First-principles data

BEEF-vdW on rev-vdW-DF2 geometries predicts that an ordered monolayer of the alcohol C12H26O (R-OH → RO* + ½ H2, R = dodecyl) on bare TiN(100) (remark: not checked against measurements; a small difference, which magnifies errors) has a reaction energy ΔE_r per molecule inserted into the monolayer (from 3.20 to 3.74 molecules/nm², negative if downhill) of -2.1 eV and a reaction energy ΔE_r per molecule inserted into the monolayer (from 3.74 to 4.48 molecules/nm², negative if downhill) of -2.2 eV.

r2SCAN+rVV10 on rev-vdW-DF2 geometries gives an ordered monolayer of the phosphonic acid C7H9O3P (R-PO(OH)2 → RPO3H* + ½ H2, R = benzyl) on clean Pt(111) single-crystal surface (remark: not checked against measurements; a small difference, which magnifies errors; at one density or more, includes a rearrangement of the surface) a reaction energy ΔE_r per molecule inserted into the monolayer (from 3.75 to 4.28 molecules/nm², negative if downhill) of -0.3 eV.

r2SCAN+rVV10 on rev-vdW-DF2 geometries predicts that an ordered monolayer of the phosphonic acid C7H9O3P (R-PO(OH)2 → RPO3H* + ½ H2, R = benzyl) on clean Al(111) single-crystal surface (remark: not checked against measurements; a thicker slab binds a little more weakly; a small difference, which magnifies errors) has a reaction energy ΔE_r per molecule inserted into the monolayer (from 3.63 to 4.15 molecules/nm², negative if downhill) of -2.3 eV and a reaction energy ΔE_r per molecule inserted into the monolayer (from 4.15 to 4.84 molecules/nm², negative if downhill) of -2.2 eV.

rev-vdW-DF2 predicts that an ordered monolayer of the amine C6H7N (R-NH2 → RNH2*, R = phenyl) on bare GaN(10-10) (remark: not checked against measurements; a small difference, which magnifies errors; at one density or more, protons moved, so the layer isn't quite the equation's product) has a reaction energy ΔE_r per molecule inserted into the monolayer (from 2.43 to 3.04 molecules/nm², negative if downhill) of -3.2 eV and a reaction energy ΔE_r per molecule inserted into the monolayer (from 3.04 to 4.06 molecules/nm², negative if downhill) of -1.8 eV.

rev-vdW-DF2 predicts that an ordered monolayer of the thiol C11H24OS (R-SH → RS* + H*, R = 11-hydroxyundecyl, H* on a surface anion) on clean rutile SnO2 (110) surface (remark: not checked against measurements; sensitive to the slab's thickness; a small difference, which magnifies errors) has a reaction energy ΔE_r per molecule inserted into the monolayer (from 2.33 to 3.11 molecules/nm², negative if downhill) of -2.6 eV and a reaction energy ΔE_r per molecule inserted into the monolayer (from 3.11 to 4.66 molecules/nm², negative if downhill) of -1.0 eV.

rev-vdW-DF2 gives an ordered monolayer of the thiol C11H22S (R-SH → RS* + H*, R = undec-10-enyl, H* on a surface anion) on clean rutile TiO2 (110) surface (remark: not checked against measurements; sensitive to the slab's thickness; a small difference, which magnifies errors; at one density or more, protons moved, so the layer isn't quite the equation's product) a reaction energy ΔE_r per molecule inserted into the monolayer (from 2.61 to 3.49 molecules/nm², negative if downhill) of -1.4 eV.